Computed values

| compound | symmetry | case | functional | volume [Å³/atom] |
|---|---|---|---|---|
| Ag1 Au1 Ni2 W2 | Imma | - | GGA-PBEsol | 14.3 |
| Ge6 S1 Se4 Te1 | P3m1 | - | r²SCAN | 23.9 |
| L12 PtCu3 | - | under biaxial strain of +2% in the (110) plane | EAM (force field) | 12.1 |
| Na5CuN2 | I4/mmm | -0.5% uniaxial strain along [001] | DFT-LDA | 21.6 |